Calculated properties

MgGeN2 [No. 166]
functional: PW91
remark: without LO-TO splitting
highest phonon wavenumber at q = 0 (without LO–TO splitting): 653 cm-1

Al2NP [No. 26]
functional: PET-OMat-S (machine-learned potential)
remark: without LO-TO splitting
highest phonon wavenumber at q = 0 (without LO–TO splitting): 642 cm-1

cubic antiperovskite Ca3NBi
functional: DFT (PBEsol)
remark: without LO-TO splitting
highest phonon wavenumber at q = 0 (without LO–TO splitting): 303 cm-1

AlCu2Ni [No. 216]
functional: MACE-MPA-0 (machine-learned potential)
remark: without LO-TO splitting
highest phonon wavenumber at q = 0 (without LO–TO splitting): 292 cm-1

AlB2P2As [No. 119]
functional: DFT (PBEsol)
remark: without LO-TO splitting
highest phonon wavenumber at q = 0 (without LO–TO splitting): 693 cm-1

CdLaGe [No. 186]
functional: DFT (PBEsol)
remark: without LO-TO splitting
highest phonon wavenumber at q = 0 (without LO–TO splitting): 214 cm-1

TaWMo2 [Fm-3m]
functional: DFT (PBEsol)
remark: without LO-TO splitting
highest phonon wavenumber at q = 0 (without LO–TO splitting): 236 cm-1

W2Ta [No. 139], with the lattice vectors of TaNi2
functional: PET-OMAD-S (machine-learned potential)
remark: without LO-TO splitting
highest phonon wavenumber at q = 0 (without LO–TO splitting): 301 cm-1

CaCd2P2 [P-3m1]
functional: PET-OMAD-S (machine-learned potential)
remark: without LO-TO splitting
highest phonon wavenumber at q = 0 (without LO–TO splitting): 249 cm-1

ZnHgSe2 [No. 156]
functional: DFT (PBEsol)
remark: without LO-TO splitting
highest phonon wavenumber at q = 0 (without LO–TO splitting): 207 cm-1

VHfCSi [No. 123]
functional: DFT (PBEsol)
remark: without LO-TO splitting
highest phonon wavenumber at q = 0 (without LO–TO splitting): 542 cm-1

Ga2AlNAs2 [I-4m2], +1% biaxial strain in the (001) plane
functional: DFT (PBEsol)
remark: without LO-TO splitting
highest phonon wavenumber at q = 0 (without LO–TO splitting): 446 cm-1